Simulation summary

According to r²SCAN+rVV10, NaLiCdTe$_{2}$ (P3m1) has an average partial charge on sodium by Bader partitioning of 0.85 e, an average partial charge on lithium by Bader partitioning of 0.88 e, an average partial charge on cadmium by Bader partitioning of 0.55 e and an average partial charge on tellurium by Bader partitioning of -1.14 e.
At the DFT-r2SCAN level, Pb2MnNpS5 (Cmc21) shows an average partial charge on lead by Bader partitioning of 1.12 e, an average partial charge on manganese by Bader partitioning of 1.21 e, an average partial charge on neptunium by Bader partitioning of 2.03 e and an average partial charge on sulfur by Bader partitioning of -1.10 e.
According to r²SCAN+U, Cr(SO4)2 (P1) has an average partial charge on chromium by Bader partitioning of 2.14 e, an average partial charge on sulfur by Bader partitioning of 4.09 e and an average partial charge on oxygen by Bader partitioning of -1.29 e.
According to DFT-r2SCAN, Ti$_{3}$Mo$_{2}$Pt (P4/mmm) has an average partial charge on titanium by Bader partitioning of 1.23 e, an average partial charge on molybdenum by Bader partitioning of -1.04 e and an average partial charge on platinum by Bader partitioning of -1.62 e.